Computed values

Ba2CoNiO5 (No. 123) by DFT-PBE -> magnetic moment 0.49 μB per atom
Fe2PtNi (Pmmm), (110) surface, 6.3 Å film by DFT (LDA) -> magnetic moment 1.67 μB per atom
L10 FeNi (No. 123), (110)-oriented surface, 5.2-Å-thick slab by DFT (LDA) -> magnetic moment 1.71 μB per atom
NiPd (No. 166), (11-20)-oriented surface, 5.4-Å-thick slab by DFT-PBE -> magnetic moment 0.59 μB per atom
AuPd, film, in (11-20) orientation,, ~7 Å slab cut parallel to {110} of the cubic parent structure, with Ni occupying the outermost Pd sites by DFT-PBE -> magnetic moment 0.22 μB per atom
vanadium(III) bromide (No. 148), two-dimensional crystal, 1L by optB88-vdW -> magnetic moment 0.50 μB per atom
FeNbO4 (Cmmm) by DFT-PBEsol (remark: not the ground state) -> magnetic moment 0.81 μB per atom
Co (Fm-3m) by DFT-PBE -> magnetic moment 1.63 μB per atom; vs observed: saturation moment per atom = 1.7 μB (fcc, bulk phase value)
PdNi4 (R-3m) by DFT-r2SCAN -> magnetic moment 0.68 μB per atom
Sr3Zr2RuO9 (P-3m1) by DFT-PBE -> magnetic moment 0.13 μB per atom
Fe2Si (I4/mmm), (001) surface, 4.4 Å film by DFT (LDA) -> magnetic moment 1.31 μB per atom
1T-VTe2 (P-3m1), sheet, 1 layer by r2SCAN+rVV10 -> magnetic moment 0.45 μB per atom